Calculated properties

1. tetragonal RuO2 in P4_2/mnm, tetragonal, substitutional Ir impurity at the Ru site, 1 in 8: PET-OMAD-S (machine-learned potential) substitution energy E_sub 0.65 eV
2. rhombohedral AlGaSb2 in R3m, rhombohedral, substitutional Sn impurity at the Al site, 1 in 7: PBE (remark: doubtful) substitution energy E_sub 0.62 eV